Calculations on N2H4 adsorbed on bare Ir(111) (coverage 0.98 per nm², intact) with RPBE yield a minimum N-Ir distance between adsorbate N and surface Ir of 2.19 angstrom. With LAK on r²SCAN geometries, we obtain for S-substituted InP (F-43m, 3.7% S occupancy on the P site, 7.3×10²⁰ cm⁻³) (periodically repeated neutral impurity, at the pure host's r2SCAN+rVV10 lattice constants, SOC not included) (remark: not checked against measurements) a free-electron count per dopant of 1. With r²SCAN (VASP), we obtain for nitrogen interstitial at an intrinsic-type stacking fault with (111) fault plane in cubic gold (Au) in Fm-3m a nitrogen Bader net charge at the most energetically favourable site within the fault of -0.7 e, a minimum N–Au separation for the most stable site within the fault of 2.070 angstrom, a net atomic charge of N from Bader analysis, far from the fault of -0.7 e, a shortest N–Au bond length far from the fault of 2.071 angstrom and a relaxation volume at a bulk-like site far from the fault plane of 13.8 Å^3. With r²SCAN, we obtain for a Ga atom (bonded to 4 O; 2.69 Å from the defect) at interstitial H (charge -1; as H on metal; nearest metals In at 1.8 Å, Ga at 2.7 Å, In at 2.9 Å, Ga at 3.3 Å and Ga at 3.7 Å) in In-Ga-Zn oxide (amorphous, 2:2:1 metal atomic ratio) (remark: such values missed their lab check; a learned potential made the glass; usually not the lowest form at this charge; includes a lasting rearrangement of the glass) a NQCC C_Q for Ga-71 of 16.1 MHz and a quadrupolar asymmetry parameter ηQ of 0.34.